Simulation summary

amorphous Ga2O3, O atom (neighbours Ga at 1.91 Å (which has 5 O), Ga at 1.93 Å (4 O), Ga at 1.94 Å (3 O); 2.9 Å from the defect) at an O vacancy holding one H (charge 0; as H on metal; the missing O was bonded to 3 Ga; nearest metals Ga at 1.7 Å, Ga at 2.0 Å, Ga at 2.2 Å, Ga at 3.0 Å and Ga at 3.4 Å) by DFT-r2SCAN (remark: not checked against measurements; a learned potential made the glass; this form is never the stable one in HSE06) => isotropic ¹⁷O hyperfine coupling -103 MHz, principal ¹⁷O hyperfine value (smallest in size) -94.0 MHz, principal ¹⁷O hyperfine value (middle in size) -94.0 MHz, principal ¹⁷O hyperfine value (largest in size) -120 MHz
InGaZnO4 (amorphous, low density, 5.53 g/cm³), O atom (neighbours Ga at 1.80 Å (which has 3 O), Zn at 1.98 Å (4 O), In at 2.20 Å (4 O); 2.89 Å from the defect) at an O vacancy holding one H (charge 0; as H on metal; the missing O was bonded to 1 In, 2 Ga and 1 Zn; nearest metals Ga at 1.8 Å, In at 2.5 Å, Ga at 2.6 Å, Zn at 2.6 Å and Zn at 3.3 Å) by HSE06 on r2SCAN geometries (remark: not checked against measurements; a learned potential made the glass; it may ionize in a larger cell; this form is never the stable one in HSE06) => isotropic ¹⁷O hyperfine coupling -46.0 MHz, principal ¹⁷O hyperfine value (smallest in size) -35.3 MHz, principal ¹⁷O hyperfine value (middle in size) -35.4 MHz, principal ¹⁷O hyperfine value (largest in size) -67.2 MHz
amorphous In-Ga-Zn-O (In:Ga:Zn = 1:1:2), O atom (neighbours In at 2.06 Å (which has 5 O), In at 2.10 Å (4 O), In at 2.13 Å (6 O); 3.39 Å from the defect) at an O vacancy (charge +1; the missing O was bonded to 3 In and 1 Zn; nearest metals Zn at 1.9 Å, In at 2.1 Å, In at 2.4 Å, In at 2.7 Å and Zn at 3.6 Å) by HSE06 on r2SCAN geometries (remark: not checked against measurements; a learned potential made the glass; it may ionize in a larger cell; this form is never the stable one in HSE06) => isotropic ¹⁷O hyperfine coupling -55.8 MHz, principal ¹⁷O hyperfine value (smallest in size) -44.3 MHz, principal ¹⁷O hyperfine value (middle in size) -44.7 MHz, principal ¹⁷O hyperfine value (largest in size) -78.4 MHz
amorphous In-Ga-Zn oxide (In:Ga:Zn = 2:1:1), O atom (neighbours Zn at 2.07 Å (which has 4 O), In at 2.10 Å (5 O), In at 2.11 Å (5 O), In at 2.40 Å (6 O); 3.09 Å from the defect) at an O vacancy (charge +1; the missing O was bonded to 3 In and 1 Zn; nearest metals In at 2.1 Å, Zn at 2.2 Å, In at 2.2 Å, In at 2.6 Å and Ga at 3.3 Å) by DFT-r2SCAN (remark: not checked against measurements; a learned potential made the glass; it may ionize in a larger cell; this form is never the stable one in HSE06) => isotropic ¹⁷O hyperfine coupling -54.1 MHz, principal ¹⁷O hyperfine value (smallest in size) -46.8 MHz, principal ¹⁷O hyperfine value (middle in size) -46.9 MHz, principal ¹⁷O hyperfine value (largest in size) -68.8 MHz